First-principles data

| Formula | Symmetry | Method | Bulk modulus [GPa] | lab value |
|---|---|---|---|---|
| InAl3N4 | I-42m | r2SCAN+rVV10 | 193 | - |
| Lu2AgGa3 | P3m1 | DFT (r2SCAN) | 85 | - |
| ZrTa3Re4 | Im-3m | DFT (r2SCAN) | 272 | - |
| Ta8CoSi3 | P4/nnc | DFT (r2SCAN) | 227 | - |
| anatase TiO2 | - | DFT (r2SCAN) | 199 | bulk modulus 179 GPa (anatase, K' refined as 4.5, high-pressure X-ray diffraction) |
| InAlN2 | Pna2_1 | DFT (r2SCAN) | 174 | - |
| A15 W3Si | - | DFT (r2SCAN) | 297 | - |
| μ-phase Ta6Ni7 | - | DFT (r2SCAN) | 229 | - |
| Ga7AlSb8 | F-43m | r2SCAN+rVV10 | 56 | - |
| Li2Zn3O4 | P-4m2 | DFT (r2SCAN) | 129 | - |
| Ba2TiSnO6 | Amm2 | DFT (r2SCAN) | 137 | - |
| Mg(BF4)2 | P4/nnc | DFT (r2SCAN) | 41 | - |